Q: What does PBEsol give for Si$_8$GeC$_3$ (space group Pm, monoclinic) (remark: doubtful: the cell and its end members may not have kept one structure)?
A: The energy of mixing from Si2C and Si2Ge in the Pm structure is -27.75 meV/atom.